Computed values

- CH3CH(CH3)OH* → CH3CH(CH2)OH* + H* on Ru(0001) precovered with 2.9 PF3/nm², surface cell area 1.02 nm²: r²SCAN+rVV10//rev-vdW-DF2 (remark: the same calculation in rev-vdW-DF2 missed its lab check on clean surfaces' barriers; any barrier to entering the layer is left out) apparent activation energy relative to the gas-phase reactant -0.73 eV